DFT results

* BaPrAlSe$_{4}$ (space group P2$_{1}$/m): r²SCAN+rVV10 E$_{form}$ -1.9 eV atom⁻¹
* CoMnGaO$_{4}$ (space group P4$_{1}$22): r²SCAN+U shifted to the HSE06 gap n(0) 2.07, ε$_{∞}$ 4.31, real part of the complex refractive index at 589 nm 2.20, long-wavelength birefringence 0.184, birefringence (λ = 589 nm) 0.249, optical absorption edge at 1 μm⁻¹ (direct transitions only) 2.28 eV
* HfZrTiNi$_{4}$As$_{4}$ (space group Pm): r²SCAN magnitude of e²qQ/h at the Zr site 14.1 MHz, highest Zr NQR frequency 4.16 MHz, electric field gradient V$_{zz}$ at Ti -3.52 ×10²¹ V/m², Ti-site field-gradient asymmetry parameter 0.93, magnitude of e²qQ/h at the Ti site 21.0 MHz, highest Ti NQR frequency 4.08 MHz
* Ni$_{5}$Rh$_{2}$Ir (space group I4/mmm): r²SCAN E$_{form}$ 0.0 eV atom⁻¹